* an O vacancy in amorphous In-Sn oxide (In:Sn = 5:1), Fermi level at the conduction band minimum, against ½O2: hybrid DFT (HSE06) (remark: a learned potential made the glass; not checked against measurements; some of its traps are shallow in r2SCAN, and may ionise in a larger cell; at some sites another trap is over 1 eV lower) standard deviation over sites of the formation energy (charge 0) 0.79 eV
* hafnium disilicide [Cmcm, No. 63], free-standing 0.55 nm thick (001) film, 3-layer slab at 300 K, current in the [1-10] direction: PBEsol on rescaled r2SCAN geometries (remark: not checked against measurements) ballistic conductance per width (Fermi level shifted by -0.2 eV) 3.79 G₀/nm, ballistic conductance per width (Fermi level shifted by -0.1 eV) 3.89 G₀/nm, ballistic conductance per width (Fermi level shifted by +0.1 eV) 4.14 G₀/nm, ballistic conductance per width (Fermi level shifted by +0.2 eV) 3.74 G₀/nm
* V_O defect in the interface region of HfO2 on GaN(0001), 3.0 Å into the amorphous HfO2 from interface 1, the Ga face, (0001), of GaN against HfO2, total charge +1, reaction: H in the O vacancy → the vacancy + H on a nearby anion: HSE06 + transition-state theory with a kT/h prefactor (remark: one path at one site in one model; the products have a lower arrangement; not checked against measurements) log10 of the zero-point-corrected reverse rate per second (at 125 °C) 9.4, log10 of the zero-point-corrected reverse rate per second (at 400 °C) 11.1
* an In dangling bond (backed by two As and one O) with added OH near the interface of Al2O3 on In-terminated InAs(001), 0.5 Å into the InAs from interface 2, the lower cation-terminated (001) face of InAs against Al2O3: DFT (r2SCAN) (remark: one site in one model; shallow levels aren't counted; a lower structure may be missing; the passivant also bonds to other atoms) stable charge across the gap of InAs 0.00 e
* wurtzite GaN with Sr on 4.17% of the cation sites and Zr on 4.17% of the cation sites, stress-free, one quasi-random Ga44Sr2Zr2N48 cell, lowest unconstrained path found for polarization reversal in 48 formula units: DFT (PBEsol) (remark: not checked against measurements) switching barrier 97.1 meV per formula unit
* β-gallium(III) oxide, P substitutional on O (PO), charge -1, at a 3-fold site of O, Cs symmetry, atom: the defect's P, with 5 Ga as neighbours: DFT (r2SCAN) single-atom (Einstein) wavenumber (stiffest axis, with all other atoms held) 476 cm-1, single-atom (Einstein) wavenumber (middle axis, with all other atoms held) 372 cm-1, single-atom (Einstein) wavenumber (softest axis, with all other atoms held) 351 cm-1
* diffusion of the substitutional Cl–V_Al complex along the [1-10]-axis Σ3 (112) symmetric tilt grain boundary of IrAl (CsCl type): DFT (PBEsol) (remark: not checked against measurements) migration barrier (along [1-10]) 2.58 eV, migration barrier (along [11-1]) 3.46 eV, migration barrier in the easiest direction minus the bulk's 0.27 eV, migration barrier in the easiest direction minus the bulk's, plus the segregation energy -0.02 eV
* otherwise H-passivated Si(001)-(2×1) surface, band of the antisymmetric deformation of GeH3 bonded to Ge (2 modes per cell) at the reacting site after the step GeH4(g) → GeH3* + H* (at the two atoms of one dimer (bare Ge and bare Ge)), in-plane cell area of 2.4 nm²: r2SCAN+rVV10 (remark: not checked against measurements; the product may have lower forms) infrared intensity (per cell, field normal to the surface) 2.5 km/mol
* α-tin monoxide [P4/nmm, No. 129], interstitial Ti atom (Ti_i): DD-RSH-CAM (remark: an unsure finite-size correction; a lower state may be missing; unreliable, as a larger cell changes the relaxation energy greatly; this method missed its lab check on levels) relaxation energy (hole capture at charge +1) 0.40 eV
* gaseous Ga(acac), name: (acetylacetonato)gallium: G0W0@ωB97X-D3(BJ)//ωB97X-D3(BJ) (remark: not checked against measurements) binding energy of occupied level 14 (counted from the highest, with levels of like energy grouped) 18.2 eV, binding energy of occupied level 15 (counted from the highest, with levels of like energy grouped) 19.4 eV, binding energy of occupied level 16 (counted from the highest, with levels of like energy grouped) 22.8 eV, binding energy of occupied level 17 (counted from the highest, with levels of like energy grouped) 24.3 eV, binding energy of occupied level 18 (counted from the highest, with levels of like energy grouped) 24.9 eV, binding energy of occupied level 19 (counted from the highest, with levels of like energy grouped) 25.1 eV
* bare Co(0001), band of the antisymmetric Co-O stretch of O bonded to three Co (2 modes per cell) at the reacting site after the step MoO2Cl2 → MoOCl2* + O*, 0.8 nm² cell: DFT (PBEsol) (remark: the product may have lower forms) mean length of the stretching bonds 1.830 Å
* initially bare monoclinic HfO2(-111), then modified (added HBr: 0.8 per nm²), recoil ejection of H from the surface, kick along the outward normal to the H atom, which has 1 H-O bond to the surface and lies 0.39 Å below the highest atom, 1.31 nm² cell at 0 K: DFT (r2SCAN) (remark: not checked against measurements) frozen-atom removal energy (to take neutral H far away with every atom frozen) 5.19 eV